Simulation summary

We ran r²SCAN with semicore states on an O atom (bonded to 4 In at 2.18 to 2.31 Å) in amorphous indium-zinc oxide (5:1 In:Zn) (melt-quench model no. 6, without defects) (remark: such values missed their lab check; a learned potential made the glass) and found that its oxygen-17 quadrupolar coupling C_Q is 1.80 MHz.
We ran LAK on r²SCAN geometries on an O atom (bonded to 1 Ga and 2 Zn; 3.03 Å from the defect) at an O vacancy holding two H (charge 0; as two H on metals; the missing O was bonded to 1 Ga and 3 Zn; nearest metals Zn at 2.0 Å, Ga at 2.2 Å, Zn at 2.3 Å, Zn at 2.3 Å and Ga at 3.3 Å) in amorphous gallium-zinc oxide (1:2 Ga:Zn) (remark: such values missed their lab check; a learned potential made the glass) and found that its oxygen-17 quadrupolar coupling C_Q is 5.15 MHz.
We ran LAK on r²SCAN geometries on an O atom (bonded to 4 In at 2.15 to 2.47 Å) in amorphous phase of In-Ga-Zn-O with 4:1:1 cation stoichiometry (melt-quench model no. 6, without defects) (remark: such values missed their lab check; a learned potential made the glass) and found that its oxygen-17 quadrupolar coupling C_Q is -1.93 MHz.
When an O atom (bonded to 2 Ga and 2 Zn; 2.36 Å from the defect) at an O vacancy (charge +2; the missing O was bonded to 1 Ga and 2 Zn; nearest metals Zn at 1.9 Å, Ga at 2.4 Å, Zn at 2.4 Å, Ga at 2.7 Å and Zn at 2.8 Å) in amorphous gallium-zinc oxide (1:1 Ga:Zn) is calculated with r2SCAN meta-GGA (remark: such values missed their lab check; a learned potential made the glass), the oxygen-17 quadrupolar coupling C_Q is -2.86 MHz and the electric field gradient asymmetry parameter is 0.53.
When an O atom (bonded to 2 In and 1 Zn; 2.63 Å from the defect) at an O vacancy holding one H (charge +1; as H on metal; the missing O was bonded to 3 In and 1 Zn; nearest metals In at 2.1 Å, Zn at 2.4 Å, In at 2.6 Å, In at 2.7 Å and In at 3.0 Å) in amorphous In-Zn oxide (In:Zn = 2:1) is calculated with HSE06 on r²SCAN geometries (remark: such values missed their lab check; a learned potential made the glass; includes a lasting rearrangement of the glass), the oxygen-17 quadrupolar coupling C_Q is -2.72 MHz.
We ran HSE06 on r²SCAN geometries on an O atom (of a hydroxyl; neighbours Ga at 1.95 Å (which has 5 O), Zn at 1.97 Å (4 O); H at 0.990 Å; 0.99 Å from the defect) at interstitial H (charge +1; as a hydroxyl; nearest metals Zn at 2.2 Å, Zn at 2.6 Å, Ga at 2.7 Å, Ga at 2.8 Å and In at 2.9 Å) in amorphous phase of In-Ga-Zn-O with 1:2:1 cation stoichiometry (remark: such values missed their lab check; a learned potential made the glass) and found that its oxygen-17 quadrupolar coupling C_Q is -6.06 MHz and its electric field gradient asymmetry parameter is 0.63.
When an O atom (bonded to 1 In, 1 Ga and 2 Zn; 3.04 Å from the defect) at an O vacancy with one H 3.9 Å away (charge -1; as H on metal; the missing O was bonded to 1 Ga and 3 Zn; the metals nearest to the vacant site are Ga at 1.6 Å, Zn at 1.6 Å, Ga at 2.0 Å, Ga at 3.2 Å and Ga at 3.3 Å) in amorphous phase of In-Ga-Zn-O with 1:3:2 cation stoichiometry is calculated with HSE06 on r²SCAN geometries (remark: such values missed their lab check; a learned potential made the glass; it may ionize in a larger cell; metals trap two of the electrons, and in HSE06 such forms are almost never as stable as charge +1), the oxygen-17 quadrupolar coupling C_Q is -3.00 MHz.
When an O atom (bonded to 2 In and 1 Ga; 1.56 Å from the defect) at interstitial H (charge -1; as a hydroxyl; nearest metals Zn at 2.3 Å, In at 2.5 Å, Zn at 2.6 Å, In at 2.8 Å and In at 2.8 Å) in amorphous phase of In-Ga-Zn-O with 2:1:3 cation stoichiometry is calculated with HSE06 on r²SCAN geometries (remark: such values missed their lab check; a learned potential made the glass; it may ionize in a larger cell; metals trap two of the electrons, and in HSE06 such forms are almost never as stable as charge +1), the oxygen-17 quadrupolar coupling C_Q is 2.61 MHz.
We ran r2SCAN meta-GGA on an O atom (bonded to 1 Ga and 3 Zn; 3.96 Å from the defect) at interstitial H (charge -1; as H on metal; nearest metals Zn at 1.6 Å, Zn at 1.9 Å, Ga at 2.5 Å, Zn at 2.6 Å and Ga at 3.0 Å) in amorphous phase of In-Ga-Zn-O with 1:1:2 cation stoichiometry (remark: such values missed their lab check; a learned potential made the glass; usually not the lowest form at this charge) and found that its oxygen-17 quadrupolar coupling C_Q is 2.15 MHz and its electric field gradient asymmetry parameter is 0.85.
We ran r2SCAN meta-GGA on an O atom (bonded to 3 Ga and 1 Zn; to 2 Ga and 1 Zn without the defect; 2.22 Å from the defect) at an O vacancy holding one H (charge +1; as H on metal; the missing O was bonded to 3 Ga; nearest metals Ga at 1.6 Å, Ga at 1.9 Å, Ga at 2.3 Å, Ga at 3.2 Å and Ga at 3.6 Å) in amorphous gallium-zinc oxide (5:1 Ga:Zn) (remark: such values missed their lab check; a learned potential made the glass; includes a lasting rearrangement of the glass) and found that its oxygen-17 quadrupolar coupling C_Q is 4.14 MHz and its electric field gradient asymmetry parameter is 0.42.
We ran r2SCAN meta-GGA on an O atom (bonded to 1 In and 2 Ga; 2.82 Å from the defect) at an O vacancy holding one H (charge +1; as H on metal; the missing O was bonded to 1 In and 2 Ga; nearest metals Ga at 1.6 Å, In at 2.2 Å, Ga at 2.8 Å, In at 3.4 Å and Ga at 3.6 Å) in amorphous indium-gallium oxide (1:1 In:Ga) (remark: such values missed their lab check; a learned potential made the glass; includes a lasting rearrangement of the glass) and found that its oxygen-17 quadrupolar coupling C_Q is 5.72 MHz and its electric field gradient asymmetry parameter is 0.48.
When an O atom (bonded to 3 In; 2.63 Å from the defect) at an O vacancy with one H 2.1 Å away (charge -1; as H on metal; the missing O was bonded to 3 In and 1 Zn; the metals nearest to the vacant site are Zn at 1.7 Å, In at 1.7 Å, In at 2.1 Å, In at 2.6 Å and Zn at 3.6 Å) in amorphous phase of In-Ga-Zn-O with 2:1:2 cation stoichiometry is calculated with HSE06 on r²SCAN geometries (remark: such values missed their lab check; a learned potential made the glass; it may ionize in a larger cell; metals trap two of the electrons, and in HSE06 such forms are almost never as stable as charge +1), the oxygen-17 quadrupolar coupling C_Q is 3.73 MHz.